DFT results

VMoTe₄ [Cm], two-dimensional structure, 1L by HISS+SOC -> computed E_gap 0.00 eV
SnGeSi14C4 [Pm] by rSCAN -> D(E) averaged from about 0.4 eV below to about 0.4 eV above E_F 0.060 states/eV per atom
GaIn₃PAs₃ [Cm], (010) face, 8.4-Å-thick slab by HSEsol -> IP 5.46 eV
AlMn₄C₂As [P6̄m2], (112̄0) face, 4.4-Å-thick slab by r2SCAN (remark: doubtful: the cells may be in different spin or electronic states, so their differences needn't come from the stated change) -> total magnetic moment per atom 1.28 μB/atom
SnLiS₂ [R3̄m] by r2SCAN+D3(BJ)-ATM -> atomic volume 19.1 A^3/atom
AlAg₃ [C2/m], substitutional cadmium impurity at the aluminum site (CdAl), sublattice concentration 1/8 by PBEsol -> ΔE_sub 0.13 eV
Pt₃ZrCa₂Ge₄ [P4̄m2] by HSE06 -> formation enthalpy -0.85 eV atom⁻¹
AlCoIrMn [F4̄3m], (110) face, 6.2-Å-thick slab by PBEsol -> surface energy γ 2.52 J/m^2
VTiNb₂S₅O₃ [Cm] by SevenNet-l3i5 (machine-learned potential) -> arithmetic mean of the Voigt and Reuss shear moduli 21.78 GPa, modulus of elasticity (Hill average) 54.87 GPa, highest Γ-point phonon frequency of the simulation cell 767.7 cm^-1, VRH Poisson's ratio 0.260, isotropic aggregate V_P 4.187 km/s, polycrystalline transverse sound velocity 2.386 km/s
In₄GaBP₆ [Cm] by PBEsol -> formation enthalpy -0.10 eV atom⁻¹
Ir₂BaAs₂ [I4/mmm], (100) face, 6.1-Å-thick slab by r2SCAN -> surface energy γ 1.05 J/m^2
ordered Hf₀.₅Ti₀.₅S₂ [P2₁/m], neutral sulfur-site vacancy (VS) (next to 3 Ti), 36 atoms per supercell by r2SCAN+D3(BJ) (remark: doubtful) -> total spin magnetic moment of the cell 1.983 μB
Na2ZnPH [P21/m], (100) surface, 12.0 Å film by HSE12 -> IP 2.64 eV
InSc₆S₄ [P2₁/m], neutral indium-on-sulfur antisite defect (InS) (site 2 of 2), 44 atoms per supercell by r2SCAN -> D(E) averaged from about 0.4 eV below to about 0.4 eV above E_F 0.528 states/eV per atom
Cu3CoSe4 [P-43m] by PBEsol -> D(E) averaged from about 0.4 eV below to about 0.4 eV above E_F 0.802 states/eV per atom, spin polarisation of the electronic states near the Fermi level -3.50 %, largest atomic spin magnetic moment 1.297 μB, MAE per atom (> 0 for easy axis) 0.000 meV atom⁻¹, magnetocrystalline anisotropy constant K (K > 0 for an easy axis) 0.000 MJ/m³, orbital contribution to the magnetic moment of the most magnetic element 0.117 μB
K3MoSe4 [I-43m] by PBEsol -> computed E_gap 0.00 eV
ordered Cd₀.₅Zn₀.₅S [Pmm2] by r2SCANh -> computed widest DOS gap near the Fermi level E_F 2.498 eV, computed occupied-unoccupied gap 2.498 eV
LaAu2 [Imma], (110) surface, 7.8 Å film by r2SCAN -> D(E) averaged from about 0.2 eV below to about 0.2 eV above E_F 0.737 states/eV per atom
Zn₄Au₂Zr₃ [C2/m], (001) face, 7.0-Å-thick slab by r2SCAN -> surface energy γ 1.43 J/m^2
Al₃B₃P₄As₂ [P3m1], neutral arsenic-on-boron antisite defect (AsB) (next to 3 As and 1 P), 48 atoms per supercell by HLE16 -> computed occupied-unoccupied gap 0.000 eV
AlB₃As₄ [R3m] by SG4 -> D(E) averaged from about 0.2 eV below to about 0.2 eV above E_F 0.059 states/eV per atom
ReCsCl₆ [R3̄] by PBEsol (remark: without LO-TO splitting) -> highest optical phonon frequency at Γ 373 cm^-1
Zn4Al3 [P63/m] by LDA (remark: doubtful: it includes the strain energy of another functional's geometry) -> formation enthalpy 0.07 eV atom⁻¹
La₄Mg₃ [P2/m], neutral lanthanum-site vacancy (VLa) (15-fold site), 28 atoms per supercell by r2SCAN -> D(E) averaged from about 0.4 eV below to about 0.4 eV above E_F 1.249 states/eV per atom